Computed values

Ca2Pt5Si3 (#72) by r2SCAN -> 5d-projected electron count per Pt site in the occupied bands 9.1, centroid of the occupied Pt 5d PDOS (EF = 0) -4.12 eV, 3p-projected electron count per Si site in the occupied bands 3.0, centroid of the occupied Si 3p PDOS (EF = 0) -4.41 eV
FrTaB2O6 (#31) by r2SCAN -> bulk modulus B 106 GPa
CaPtNpO6 (P-31c) by HSE06 -> computed direct band gap 3.07 eV
Nb6VSn (Cmmm) by r2SCAN -> mean atomic volume 17.8 Å3/atom
K2Os3WO12 (Cm) by r2SCAN -> effective mass of electrons 3.60 m₀
YScMg14 (#123) by r2SCAN -> bulk resistivity times mean free path along the axis where the product is largest 18.9 ×10⁻¹⁶ Ω m²
Sr2AlSbTe5 (#36) by r2SCAN+rVV10 shifted to the HSE06 gap -> computed absorption edge offset above Eg 0.44 eV, direct absorption onset at α = 10 μm⁻¹ 2.14 eV, coefficient of direct absorption for 589 nm light 7.1 per μm, limiting efficiency of a 0.5-micrometre-thick solar cell based on the direct absorption spectrum 18.1 %
Ca3RhO6 (#148) by r2SCAN -> hole effective density of states (Nv) at 300 K 1e+21 cm⁻³, ΔE to next VB (same spin) 0.00 eV, absolute energy difference between the majority- and minority-spin VBMs 0.05 eV